Simulation summary

* hexagonal WC(10-10) on orthorhombic BaPbO3(121): r²SCAN+rVV10 (remark: this method failed a lab check: work of separation) separation work 2.44 J m-2
* Fd-3m Si(111) on P41212 SiO2(100), fit 2: r²SCAN+rVV10 with HSE06 band edges valence band offset Ev(film) − Ev(substrate) 3.73 eV, conduction band offset Ec(film) − Ec(substrate) -2.71 eV; vs expt.: the interface of Si with SiO2 (amorphous): conduction band offset 3.25 eV (SiO2's edge is the higher, film, Fowler-Nordheim tunnelling barrier height); the interface of SiO2 with Si: valence band offset 4.4 eV (in size)
* P-4m2 AlInP2(001) [zincblende (100)] on Fm-3m NaCl(100): r²SCAN+rVV10 with HSE06 band edges valence band offset Ev(film) − Ev(substrate) 3.68 eV, conduction band offset Ec(film) − Ec(substrate) -0.816 eV
* hexagonal MgB2(10-11) contact on tetragonal Na2HgO2(110): r²SCAN+rVV10 with HSE06 band edges (remark: this method failed a lab check: a barrier's change between two metals on one substrate) barrier height ΦBn -0.0589 eV, barrier height ΦBp 2.85 eV
* R-3m NaInS2(10-14) on Fd-3m Si(100): r²SCAN+rVV10 closest atomic contact across the interface 2.17 Å
* tetragonal Pt3Ge(112) contact on SiC(110) [F-43m]: r²SCAN+rVV10 with HSE06 band edges (remark: this method failed a lab check: a barrier's change between two metals on one substrate) barrier height ΦBn 0.915 eV, barrier height ΦBp 1.31 eV
* orthorhombic Ba2ZnBi2(110)/rhombohedral RbTmS2(0001) heterojunction: r²SCAN+rVV10 with HSE06 band edges (remark: 4f levels left out) valence band offset Ev(film) − Ev(substrate) 2.63 eV, conduction band offset Ec(film) − Ec(substrate) -0.520 eV
* P21/c Pt5Se4(001) on Fm-3m Li2Te(110): r²SCAN+rVV10 (remark: this method failed a lab check: work of separation) separation work 0.833 J m-2
* Pm-3m CoAl(110) on R3c Ag3AsS3(11-20): r²SCAN+rVV10 with HSE06 band edges (remark: this method failed a lab check: a barrier's change between two metals on one substrate) barrier height ΦBn 0.942 eV, barrier height ΦBp 0.835 eV
* Ir(111)/Y2Si2O7(110) (thortveitite structure) interface: r²SCAN+rVV10 vertical distance across the interface 2.20 Å
* Ti8W7 in P4_2/mnm, (310) surface: DFT (r2SCAN) vacuum work function 3.99 eV
* AlxGa1−xAs (x = 0.1875)/AlxGa1−xAs (x = 0.625), coherently strained to (001)-oriented In0.4375Ga0.5625P: HSE06 + SOC conduction band offset Ec(second layer) − Ec(first layer) 0.115 eV, valence band offset Ev(first layer) − Ev(second layer) 0.255 eV, calculated energy gap of the first layer 1.55 eV, calculated energy gap of the second layer 1.92 eV
* La8Co in Fm-3m: DFT (r2SCAN) atomic volume 36.2 Å3/atom
* cubic CdS(110)/tetragonal CuAlS2(110) heterojunction: r²SCAN+rVV10 with HSE06 band edges valence band offset Ev(film) − Ev(substrate) -0.767 eV, conduction band offset Ec(film) − Ec(substrate) -1.79 eV
* fcc Pd(111) on fergusonite PrNbO4(010): r²SCAN+rVV10 (remark: this method failed a lab check: work of separation) separation work 0.996 J m-2
* tetragonal Ta2Se(001) on hexagonal CdSe(10-10): r²SCAN+rVV10 closest atomic contact across the interface 3.37 Å, interfacial dipole -0.767 eV